Simulation summary

crystal, symmetry, theory, E_surf [J/m^2]
L10 PdFe(101) slab, -, r2SCAN meta-GGA, 1.79
InMoHf2(001) slab, P4/mmm, r2SCAN meta-GGA, 1.52
OsNiO4(010) slab, Cmmm, r2SCAN meta-GGA, 0.70
PtGd2Ge2(001) slab, C2/m, r2SCAN meta-GGA, 1.10